formula  space group  method  result
YZnInSe$_3$  No. 63  r²SCAN+rVV10  average Bader volume of Y 14.9 Å^3; average Bader volume of Zn 13.8 Å^3; average Bader volume of In 28.4 Å^3; average Bader volume of Se 33.2 Å^3
RbLaHgSe$_3$  No. 63  r²SCAN with spin–orbit coupling  r²SCAN bandgap including SOC 1.65 eV
Mg$_3$Au$_2$Zn$_2$P$_4$  No. 164  DFT (r2SCAN)  average interband ε₂ between 800 and 2500 nm 9.7
Tl$_2$Ni(CN)$_4$  No. 14  r²SCAN with spin–orbit coupling  valence-band spin-splitting energy 0.00 meV; linear-in-k valence-band spin-splitting parameter 0.00 eV Å; spin splitting of the conduction band 0.00 meV; conduction band spin splitting parameter α$_c$ 0.00 eV Å